Formula; Space group; Case; Method; Result
NASICON Ti2(PO4)3; -; (10-11) surface, O (out of TiO) termination above a half layer of O, P, O, O, Ti (out of TiO) and O; r²SCAN; surface formation energy 0.86 J/m^2
Al4 Ba1 O7; Pmn21; neutral vacancy on the Al sublattice, Al-rich growth, Wyckoff site 4b at x = 0.25, y = 0.18, z = 0.47; r²SCAN; energy of formation 11.67 eV
CaNi; R-3m; -; r2SCAN+rVV10; Ni atomic magnetic moment μ(Ni) 0.15 μ_B
Ag3 Au1 Ba6; P21/m; neutral vacancy on the Au sublattice, in the gold-rich limit; r²SCAN; energy of formation 1.68 eV